First-principles data

With r²SCAN, we obtain for an O atom (bonded to 2 In and 1 Ga; 3.24 Å from the defect) at interstitial H (charge +1; as a hydroxyl; nearest metals In at 2.5 Å, Zn at 2.6 Å, In at 2.6 Å, Zn at 2.7 Å and Ga at 2.9 Å) in a-InGaZnO₄ (low density, 5.53 g/cc) (remark: not checked against measurements; a learned potential made the glass; includes a lasting rearrangement of the glass; without the cell's charged background, about 0.2 eV higher per unit of positive charge; with the core hole its sign may differ) an initial-state O 1s core-level binding energy shift relative to the O average in the defect-free film of -0.05 eV and a defect-induced initial-state shift in the O 1s binding energy of the same atom of 0.02 eV.